Calculated properties

LDA predicts that InSb-I (remark: doubtful: the k-mesh, or the interpolation on it, may be too coarse) has a Debye temperature from elastic constants of 169.8 K. Experiment gives it a Debye temperature of 200 K (zincblende, from elastic constants). PET-OMat-S (machine-learned potential) gives ScHf3N [Cmcm] a Debye temperature from elastic constants of 308.6 K. PBE gives ScIn2Ga3N6 [Cm] a Debye temperature from elastic constants of 468.0 K. PBE gives ordered In0.5Ga0.5P [Cm] a Debye temperature from elastic constants of 347.3 K. PET-OMAD-S (machine-learned potential) predicts that ordered CdTe0.75Se0.25 [P-43m] has a Debye temperature from elastic constants of 158.1 K. PBEsol gives In3GaPAs2Sb [Pm] (remark: doubtful) a Debye temperature from elastic constants of 252.9 K. PBEsol gives ZnSnTe2 [P4/mmm] a Debye temperature from elastic constants of 198.0 K. Stillinger-Weber (force field) predicts that ordered Zn0.5Cd0.5S [P-4m2] has a Debye temperature from elastic constants of 321.6 K. PET-OMat-S (machine-learned potential) predicts that Pb2Si3Ge5 [Cm] has a Debye temperature from elastic constants of 260.9 K. CHGNet 0.3.0 (machine-learned potential) predicts that TaV3O8 [C2/m] has a Debye temperature from elastic constants of 475.3 K. PET-OMat-S (machine-learned potential) gives K4IBr2Cl [I4/mmm] a Debye temperature from elastic constants of 154.8 K. rigid-ion Morse (force field) predicts that CaZrO3 [Imma] has a Debye temperature from elastic constants of 642.7 K. PET-MAD-S 1.6+D3(BJ) (machine-learned potential) gives RbSb2S4 [P-1] (remark: doubtful: it relaxed to a cell whose proportions differ from the given one's by over 8%) a Debye temperature from elastic constants of 182.1 K. SevenNet-0 (machine-learned potential) gives MgSnSiO5 [Amm2] a Debye temperature from elastic constants of 560.3 K. PBE gives HfMoCN [P3m1] a Debye temperature from elastic constants of 572.2 K. PBEsol predicts that ordered ZnSe0.5Te0.5 [P2] has a Debye temperature from elastic constants of 260.3 K. PBEsol+D3 gives Na3Cl2Br [P-6m2] a Debye temperature from elastic constants of 243.1 K. GFN1-xTB (tight binding) gives HfGeSi4N8 [Pm] a Debye temperature from elastic constants of 433.8 K. AM05 gives ordered Mg0.5Zn0.5Se [P63mc] a Debye temperature from elastic constants of 246.1 K. rigid-ion Morse (force field) gives CaMgGe4O10 [P1] a Debye temperature from elastic constants of 580.1 K. PBEsol predicts that HfZrTiSiO8 [P2] has a Debye temperature from elastic constants of 495.4 K. MACE-MPA-0 (machine-learned potential) gives MgHg3S3O [P3m1] a Debye temperature from elastic constants of 164.0 K. PBEsol gives ordered CdTe0.5Se0.5 [P-4m2] a Debye temperature from elastic constants of 170.3 K. PBE gives Na4BrCl3 [Pm-3m] a Debye temperature from elastic constants of 270.7 K.